When a C atom (in C6H20HfLaN3O2; bonded to 3 H, N and La) of the adsorbed product of the step La-O-H* + Hf(NMe2)4 → La-O-Hf(NMe2)3* + HNMe2 (earlier: LaCp3 binds at O-H and loses Cp as CpH, then H2O replaces the grafted group's Cp with OH, releasing CpH (twice)) on (101) face of alpha-cristobalite SiO2 carrying 4.9 hydroxyls per square nanometre as single silanols (surface coverage 0.61 nm⁻²) is calculated with r2SCAN+rVV10 (remark: the product may have lower forms), the length of the shortest carbon–hydrogen bond is 1.10 Å, the maximum C–H bond length is 1.11 Å, the carbon–nitrogen bond length is 1.46 Å, the carbon–lanthanum bond length is 3.14 Å and the height along the surface normal, measured from the adsorbate-free slab's topmost heavy atom is 3.7 Å.

We ran r2SCAN+rVV10 on a C atom (in C4H9S; bonded to 3 H and C) of reacted BuSH (split into C4H9S (on Mo) and H (on Mo)) on clean (110) surface of molybdenum (surface coverage 0.89 nm⁻²) (remark: other products may be lower) and found that its length of the shortest carbon–hydrogen bond is 1.09 Å, its maximum C–H bond length is 1.10 Å, its bond length d(C-C) is 1.52 Å and its height along the surface normal, measured from the adsorbate-free slab's topmost heavy atom is 4.1 Å.

We ran r2SCAN+rVV10 on a C atom (in CH3; bonded to 3 H, and to 3 Ru of the surface) of reacted SiMe3(OEt) (split into C4H11OSi (on Ru) and CH3 (on Ru)) on clean (0001) surface of ruthenium (surface coverage 0.99 nm⁻²) (remark: other products may be lower) and found that its length of the shortest carbon–hydrogen bond is 1.11 Å, its maximum C–H bond length is 1.12 Å, its minimum C–Ru bond distance to the substrate is 2.27 Å, its max. C-Ru bond length (adsorbate-substrate) is 2.30 Å and its height along the surface normal, measured from the adsorbate-free slab's topmost heavy atom is 1.7 Å.